Calculations on intermetallic Zr2TiPt2Ni [P21/m, No. 11] with BEEF-vdW (remark: doubtful: it includes the strain energy of another functional's geometry) yield an enthalpy of mixing ΔH_mix from the P21/m end members Ti3Pt2Ni and Zr3Pt2Ni of 18.85 meV/atom.